First-principles data

When orthorhombic Hf2ZrTiO8 in C222, #21 is calculated with r2SCAN meta-GGA (remark: doubtful: it includes the strain energy of another functional's geometry), the energy of mixing from HfZrO4 and HfTiO4 in the I-4m2 structure is 5.538 meV/atom.